First-principles data

cubic Na₁₅Pb₄ [#220] by r2SCAN => mean Bader charge (Na) 0.71 e, mean Bader charge (Pb) -2.68 e
rhombohedral ordered YTe₀.₅S₀.₅ [#160] by r2SCAN+rVV10 => mean Bader charge (Y) 1.63 e, mean Bader charge (Te) -1.40 e, mean Bader charge (S) -1.86 e